Au3Mg2Cu2 in I4mm by r2SCAN (remark: doubtful: the cell and its end members may not have kept one structure) → ΔH_mix relative to Au3Mg4 (I4/mmm) and Au3Cu4 (I4/mmm) -26.06 meV per atom